Calculated properties

Task: estimate the DFT (LDA) result for Sb2O2Te [I4/mmm].
Answer: formation energy -1.06 eV per atom

Task: estimate the RPA@r2SCAN result for Ti2TaMoC4 (titanium tantalum molybdenum carbide) [P2/m, no. 10] (remark: doubtful: it includes the strain energy of another functional's geometry).
Answer: formation energy -0.68 eV per atom

Task: estimate the DFT-r2SCAN result for Mo3Al2Si4 (molybdenum aluminum silicide) [C2, no. 5].
Answer: formation energy -0.44 eV per atom

When TiS (P63/mmc) is measured, the formation enthalpy is -282.1 kJ/mol, or -1.462 eV/atom (298.15 K).
Task: estimate the AM05 result for titanium monosulfide [P63/mmc, no. 194].
Answer: formation energy -1.50 eV per atom

Q: What does DFT-PBEsol give for InGaAsSb [Cc]?
A: The formation energy is -0.16 eV per atom.

Q: What does DFT-r2SCAN give for CdBe5S4Te2 [P3m1, no. 156]?
A: The formation energy is -0.78 eV per atom.

Q: What does DFT-HSE06 give for ordered Sn0.8Ge0.2Se0.2Te0.8 [R3m, no. 160]?
A: The formation energy is -0.24 eV per atom.

Task: estimate the SevenNet-l3i5 (machine-learned potential) result for LiAgZnBr4 (lithium silver zinc bromide) [I-4, no. 82].
Answer: formation energy -1.01 eV per atom

Task: estimate the DFT-PBEsol result for K2Na2HfTe4 [C222].
Answer: formation energy -0.86 eV per atom

Task: estimate the r2SCAN+rVV10 result for Ba2ZnCuP2 (barium zinc copper phosphide) [P-6m2, no. 187].
Answer: formation energy -0.87 eV per atom

Q: What does DFT-PBEsol give for Y2SiS [R-3m, no. 166]?
A: The formation energy is -1.47 eV per atom.

Task: estimate the DFT-r2SCAN result for intermetallic Ir3PtCu4 [P4/mmm, no. 123].
Answer: formation energy 0.17 eV per atom